1. 3C-SiC, H(i)–C(Si), 3C polytype, defect charge 0, C_3v-symmetric configuration: DFT-r2SCAN smallest bond length r(H–C) at the defect centre 1.096 angstrom, ⟨d(C–C)⟩ over 3 C neighbors of the defect C 1.582 angstrom, net spin magnetic moment 1 Bohr magnetons